{"formula": "1,3-CHD* on Ru(0001) precovered with 7.9 CO nm⁻²", "case": "1.02 nm² cell, chd: 1,3-cyclohexadiene", "xc": "rev-vdW-DF2", "shortest bond from adsorbate C to surface Ru [Å]": 2.14, "shortest bond from adsorbate H to surface Ru [Å]": 1.81, "longest C-C bond length within the adsorbate [Å]": 1.51, "C-H bond length within the adsorbate [Å]": 1.21}